Simulation summary

* hydroxylated monoclinic HfO2(001), with 7.6 bridging OH per nm², C atom (in CH3AlCl; bonded to 3 H and Al) of the adsorbed product of the step O-H* + AlMe2Cl → O-AlMeCl* + CH4, coverage 0.95 per nm²: PBEsol ΔSCF on r2SCAN+rVV10 geometries (remark: its lab check passed, but had no case like this; the product may have lower forms) C 1s core-level binding energy (CLBE, from the surface's pre-adsorption vacuum level, aligned to one measured peak) 288.17 eV
* α-cristobalite SiO2(101) with 4.9 Q³ silanols/nm², C atom (bonded to H, 2 C and Ga; one of 3 alike) of intact adsorbed Ga(iPr)3, surface coverage 0.61 nm⁻²: HSE06 ΔSCF on r2SCAN+rVV10 geometries (remark: its lab check passed, but had no case like this) C 1s core-level binding energy (CLBE, from the surface's pre-adsorption vacuum level, aligned to one measured peak) 288.82 eV